Within vdW-DF3-opt1, alpha-nitrogen (Pa3̄) is found to have a mean atomic volume of 20 Å3/atom. BaCa₂Pb₃S₆ (C2/m) was studied in r2SCAN meta-GGA, where its mean atomic volume equals 27 Å3/atom. Within optB88-vdW, Zn3Al (C2/m) (+2% biaxial strain in the (010) plane) (remark: doubtful: the k-mesh, or the interpolation on it, may be too coarse) is found to have a mean atomic volume of 15 Å3/atom. Within Tersoff (force field), zincblende Si₀.₅Ge₀.₅ (F4̄3m) (-0.5% uniaxial strain along [110]) is found to have a mean atomic volume of 21 Å3/atom.